Computed values

[DFT (r2SCAN)] HfTiN2 (P4/mmm), Ti 2p core-level photoemission, reference: titanium, in space group 194: BE relative to E_F = 454.67 eV, core-level binding energy shift = 0.87 eV, core-level shift in the initial-state approximation = 1.23 eV, final-state contribution to the CLS = -0.35 eV
[DFT (r2SCAN)] NbPt (Pmma), Nb 3d core-level photoemission, reference: niobium, in space group 229: BE relative to E_F = 203.20 eV, core-level binding energy shift = 0.90 eV, core-level shift in the initial-state approximation = 0.99 eV, final-state contribution to the CLS = -0.09 eV